Simulation summary

clean (110) surface of molybdenum, reaction Hf(NO3)4 → HfN4O12* (scission of its N-O bond), surface cell area 1.12 nm², p = 10 Pa
functional: transition-state theory on r2SCAN+rVV10
remark: this method missed its lab check on sticking probabilities; a lower, reacted state exists; an upper limit; no saddle was found
log10 of the reaction probability per collision (250 °C): 0.0

methylated a-SiO$_{2}$ (SiOCH model) with 2.8 Si-CH$_{3}$ and 1.4 OH per nm², reaction O-H* + Hf(NMe2)4 → O-Hf(NMe2)3* + HNMe2 (Hf(NMe2)4 = tetrakis(dimethylamido)hafnium), surface cell area 1.45 nm², p = 10 Pa
functional: transition-state theory on ωB97M-V//r2SCAN+rVV10
remark: r2SCAN+rVV10 missed its lab check on sticking probabilities; an upper limit; no saddle was found; one patch of a glass that a learned potential made; the slab may have a lower form
log10 of the reaction probability per collision (250 °C): 0.0

the gas-phase abstraction HfF4 + CH3 → HfF3 + CH3F
functional: transition-state theory with Eckart tunneling on ωB97M-V//ωB97X-D3(BJ)
remark: not checked against measurements; strong spin-orbit coupling is left out
log10 of the reaction probability per collision (100 °C, high-pressure limit): -32.2
log10 of the reaction probability per collision (200 °C, high-pressure limit): -26.0
log10 of the reaction probability per collision (300 °C, high-pressure limit): -22.0
log10 of the reaction probability per collision (400 °C, high-pressure limit): -19.1

bare TiN(100) slab, reaction [C4H9S]* + TiCl4 → Cl* + [C4H9S]TiCl3 at a full inhibitor layer of butanethiol (bound by BuSH → C4H9S* + ½ H2; 5.6 per nm²), less one molecule per cell,, surface cell area 1.78 nm², p = 10 Pa
functional: transition-state theory on r2SCAN+rVV10
remark: not checked against measurements; from a constrained structure, not a true saddle; the reference layer relaxed to a lower form; with estimated vibrations
log10 of the reaction probability per collision (250 °C): -10.2